| Formula | Symmetry | Method | Enthalpy of formation [eV/atom] |
|---|---|---|---|
| MgHfAs₂ | R3m | r2SCAN meta-GGA | -0.87 |